CoFe5 (space group P-1, #2) was studied in r2SCAN+SOC, where its Co orbital moment for magnetization along [1 0.20 −0.36] equals 0.074 μ_B and its Co orbital moment for magnetization along [1 −0.28 0.44] equals 0.073 μ_B.

MnScInTe3 (space group Cmcm) was studied in r2SCAN+SOC, where its Mn orbital moment for magnetization along [−0.93 1 0] equals 0.045 μ_B and its Mn orbital moment for magnetization along [1 0.07 0] equals 0.042 μ_B.

V3AuN (space group Cmmm) was studied in r2SCAN+SOC, where its m_orb(Au) for M ∥ c equals 0.009 μ_B.

Within r2SCAN+SOC, Pd8Mn2S (space group P4/mmm, #123) is found to have a m_orb(Mn) for M ∥ c of 0.014 μ_B and a Mn orbital magnetic moment (spin quantization axis along a) of 0.013 μ_B.

Within r2SCAN+SOC, CoFeB2 (space group Pmc2_1, #26) is found to have a Fe orbital magnetic moment (spin quantization axis along a) of 0.020 μ_B, a Co orbital magnetic moment (spin quantization axis along a) of 0.011 μ_B, a Fe orbital moment for magnetization along [0 1 −0.06] of 0.029 μ_B and a Co orbital moment for magnetization along [0 1 −0.06] of 0.016 μ_B.

Within r2SCAN+SOC, CdI2-type MnI2 is found to have a m_orb(Mn) for M ∥ c of 0.025 μ_B, a m_orb(I) for M ∥ c of 0.004 μ_B, a Mn orbital magnetic moment (spin quantization axis along a) of 0.026 μ_B and an I orbital magnetic moment (spin quantization axis along a) of 0.005 μ_B.

Within r2SCAN+SOC, NbMnP2 (space group Pnma) is found to have an orbital magnetic moment of manganese with spins along the b axis of 0.030 μ_B, a m_orb(Nb) for M ∥ c of -0.007 μ_B and a m_orb(Mn) for M ∥ c of 0.024 μ_B.

Within r2SCAN+SOC, AlV (space group P2_1/m, #11) is found to have a V orbital moment for magnetization along [−0.02 0 1] of -0.013 μ_B.

Within r2SCAN+SOC, MnHf6Te2 (space group P-62m, #189) is found to have a m_orb(Mn) for M ∥ c of -0.008 μ_B and a Mn orbital magnetic moment (spin quantization axis along a) of -0.025 μ_B.

Within r2SCAN+SOC, Mn2VTi (space group P4/mmm, #123) is found to have a m_orb(Ti) for M ∥ c of -0.014 μ_B, a m_orb(Mn) for M ∥ c of 0.012 μ_B and a Mn orbital magnetic moment (spin quantization axis along a) of 0.012 μ_B.

Within r2SCAN+SOC, MnBaSi (space group P4/nmm, #129) is found to have a m_orb(Mn) for M ∥ c of 0.004 μ_B and a Mn orbital magnetic moment (spin quantization axis along a) of 0.002 μ_B.

K2LiMnAs2 (space group Ibam) was studied in r2SCAN+SOC, where its orbital magnetic moment of manganese with spins along the b axis equals 0.025 μ_B, its orbital magnetic moment of arsenic with spins along the b axis equals 0.015 μ_B, its m_orb(Mn) for M ∥ c equals 0.018 μ_B and its m_orb(As) for M ∥ c equals 0.015 μ_B.

CoAgAl2 (space group P4/mmm) was studied in r2SCAN+SOC, where its Co orbital magnetic moment (spin quantization axis along a) equals 0.023 μ_B.

Rh2Ni3Co (space group C2/m, #12) was studied in r2SCAN+SOC, where its Co orbital moment for magnetization along [−0.01 0 1] equals 0.085 μ_B, its Rh orbital moment for magnetization along [−0.01 0 1] equals 0.046 μ_B, its Co orbital moment for magnetization along [1 0 0.37] equals 0.107 μ_B and its Rh orbital moment for magnetization along [1 0 0.37] equals 0.052 μ_B.

K3Na8Fe(NO3)2(SO4)6·6H2O (space group R-3) was studied in r2SCAN+SOC, where its m_orb(Fe) for M ∥ c equals 0.016 μ_B and its Fe orbital magnetic moment (spin quantization axis along a) equals 0.015 μ_B.

PtCo8Nb3 (space group P3m1, #156) was studied in r2SCAN+SOC, where its m_orb(Pt) for M ∥ c equals 0.047 μ_B.

Ni12Cr3W (space group P4/mmm, #123) was studied in r2SCAN+SOC, where its m_orb(W) for M ∥ c equals -0.059 μ_B and its W orbital magnetic moment (spin quantization axis along a) equals -0.043 μ_B.

Ni3CoTi4 (space group Pmma, #51) was studied in r2SCAN+SOC, where its m_orb(Co) for M ∥ c equals 0.048 μ_B.

Within r2SCAN+SOC, ZnMnGe (space group I4/mmm, #139) is found to have an orbital moment μ_L of Mn with magnetisation parallel to [114] of 0.010 μ_B and a Mn orbital moment for magnetization along [1 1 −0.05] of 0.013 μ_B.

Within r2SCAN+SOC, NbFeNi2 (space group P4/mmm) is found to have a Fe orbital magnetic moment (spin quantization axis along a) of 0.039 μ_B.

Within r2SCAN+SOC, TaCo4B2 (space group Cmmm) is found to have an orbital magnetic moment of tantalum with spins along the b axis of -0.024 μ_B, an orbital magnetic moment of boron with spins along the b axis of 0.006 μ_B and a Ta orbital magnetic moment (spin quantization axis along a) of -0.014 μ_B.

Within r2SCAN+SOC, GaPt3Ni (space group Cmcm, #63) is found to have an orbital magnetic moment of nickel with spins along the b axis of 0.016 μ_B and a m_orb(Ni) for M ∥ c of 0.012 μ_B.

Within r2SCAN+SOC, Zr2MnFe3 (space group R-3m) is found to have a m_orb(Zr) for M ∥ c of -0.018 μ_B, a m_orb(Mn) for M ∥ c of -0.003 μ_B, a m_orb(Fe) for M ∥ c of 0.044 μ_B, a Zr orbital magnetic moment (spin quantization axis along a) of -0.020 μ_B, a Mn orbital magnetic moment (spin quantization axis along a) of 0.005 μ_B and a Fe orbital magnetic moment (spin quantization axis along a) of 0.042 μ_B.

FeNb6P2 (space group P-62m, #189) was studied in r2SCAN+SOC, where its m_orb(Fe) for M ∥ c equals 0.024 μ_B and its Fe orbital magnetic moment (spin quantization axis along a) equals 0.025 μ_B.

Mn4V5Ti (space group P4/mmm, #123) was studied in r2SCAN+SOC, where its Ti orbital magnetic moment (spin quantization axis along a) equals -0.006 μ_B.

Cu2Rh3Sr (space group P6/mmm, #191) was studied in r2SCAN+SOC, where its m_orb(Rh) for M ∥ c equals 0.056 μ_B and its Rh orbital magnetic moment (spin quantization axis along a) equals 0.071 μ_B.

Pt6NiCr (space group P4/mmm, #123) was studied in r2SCAN+SOC, where its m_orb(Ni) for M ∥ c equals 0.016 μ_B and its Ni orbital magnetic moment (spin quantization axis along a) equals 0.007 μ_B.

Pt6Pd5Fe (space group Immm, #71) was studied in r2SCAN+SOC, where its orbital magnetic moment of iron with spins along the b axis equals 0.081 μ_B and its Fe orbital magnetic moment (spin quantization axis along a) equals 0.090 μ_B.

Within r2SCAN+SOC, Zn5Fe (space group Cm, #8) is found to have an orbital magnetic moment of iron with spins along the b axis of 0.069 μ_B and a Fe orbital moment for magnetization along [−0.23 0 1] of 0.057 μ_B.

Pd5FeP (space group P4/mmm, #123) was studied in r2SCAN+SOC, where its m_orb(Fe) for M ∥ c equals 0.065 μ_B and its Fe orbital magnetic moment (spin quantization axis along a) equals 0.058 μ_B.

Within r2SCAN+SOC, PdCrAs (space group Pnma, #62) is found to have a Cr orbital magnetic moment (spin quantization axis along a) of -0.011 μ_B, an As orbital magnetic moment (spin quantization axis along a) of 0.004 μ_B, an orbital magnetic moment of chromium with spins along the b axis of -0.014 μ_B and an orbital magnetic moment of arsenic with spins along the b axis of 0.004 μ_B.

MnPd5In4 (space group P4/mmm) was studied in r2SCAN+SOC, where its m_orb(Mn) for M ∥ c equals 0.014 μ_B and its Mn orbital magnetic moment (spin quantization axis along a) equals 0.010 μ_B.